Computed values

formula & system & functional & remark & ⁶⁹Ga quadrupole coupling constant [MHz] & asymmetry of the EFG tensor \\
\hline
hexagonal GaN & Mn–F complex (Mn_Ga–F_N), charge +1, spin 5/2, about Cs symmetry, nucleus: Ga with 4 N at 1.90 to 1.97 Å, 3.2 Å from the atom with the most spin, mean of 2 alike & hybrid DFT (HSE06) & the sign means little, as η is near 1 & 11.7 & 0.93 \\